At the HSE06 ΔSCF on r2SCAN geometries level, silver substituting for hafnium in monoclinic HfO$_2$ (charge -1, atom: Ag with 4 O at 1.96 to 2.04 Å, part of the defect) (remark: such values missed their lab check, which had only other elements; less sure, as charge may have moved towards the hole) shows an Ag 3d core-level binding energy shift relative to substitutional Ag on the Hf site in charge state -3 of 4.73 eV.

At the HSE06 ΔSCF on r2SCAN geometries level, silver substituting for zinc paired with sulfur substituting for oxygen in ZnO (charge +3, atom: Ag with 3 O at 2.27 to 2.73 Å, 1 S at 2.32 Å and 4 Zn at 2.54 to 2.81 Å, part of the defect) (remark: such values missed their lab check, which had only other elements) shows an Ag 3d core-level binding energy shift relative to substitutional Ag on the Zn site in charge state -1 of 3.78 eV.